First-principles data

Q: What does ωB97M-V/SMD//B3LYP-D4 with 12 explicit outer waters give for C<sub>2</sub>H<sub>5</sub>NO<sub>2</sub>(aq) (singlet, protonated at amine N; ligand, in any protonation state: glycinate)?
A: The mean total intrinsic atomic orbital charge on the outer waters is -0.10 e.